{"formula": "InGaAsBi", "sg": "Pmm2", "case": "+2.4% biaxial strain in the (100) plane", "xc": "GGA-PBE", "mean atomic volume [Å^3/atom]": 32.3}
{"formula": "rhombohedral ordered Cd₀.₅Hg₀.₅Se", "sg": "R3m, No. 160", "xc": "r²SCAN", "bulk modulus B0 [GPa]": 51}
{"formula": "tetragonal ReWO₆", "sg": "P4/mmm, No. 123", "case": "at 3 GPa", "xc": "GGA-PBE", "theoretical electronic band gap [eV]": 0.00}
{"formula": "rhombohedral Sn₃S₂Se₄", "sg": "R3, No. 146", "case": "at 1.5 GPa", "xc": "PBE+D3(BJ)", "mean atomic volume [Å^3/atom]": 23.5}
{"formula": "rock-salt PbTe", "sg": "Fm-3m", "case": "+2.4% biaxial strain in the (111) plane, other dimensions held", "xc": "PET-OMat-S (machine-learned potential)", "E(ε) − E(0) [meV per atom]": 10.01, "direction-averaged in-plane stress σip (positive for tension) [GPa]": 1.773}
{"formula": "rosiaite-type lead metaantimonate", "xc": "rev-vdW-DF2", "hole eff. mass (directional harmonic avg.) [m_e]": 0.702}
{"formula": "ZrTi3Si3Ge", "sg": "Pm", "case": "-1.5% biaxial strain in the (001) plane", "xc": "PET-OMat-S (machine-learned potential)", "E(ε) − E(0) [meV per atom]": 5.670, "direction-averaged in-plane stress σip (positive for tension) [GPa]": -3.799}
{"formula": "trigonal Al₂YLaO₆", "sg": "P-3m1, No. 164", "xc": "GGA-PBEsol", "mean atomic volume [Å^3/atom]": 12.5}